| Formula | System | Functional | Remark | d_TS(Mo-Cl), breaking bond [Å] | Magnitude of the imaginary frequency at the transition state in the rigid-slab approximation [cm^-1] | net Bader charge on the adsorbate in the activated complex [e] | ZPE difference between transition state and initial state [eV] |
|---|---|---|---|---|---|---|---|
| splitting of surface-bound MoO2Cl2 into adsorbed MoO2Cl and one chlorine adatom on the silicon-terminated (110) face of Mo3Si precovered with 11.8 oxygen atoms per square nanometer | simulation cell of 1.35 nm² in the surface plane | rev-vdW-DF2 | the layer has a lower arrangement that the search missed; the surface itself rearranges; the layer rearranges into a higher form than its reference, and a lower one may exist | 3.31 | 37 | -2.29 | 0.00 |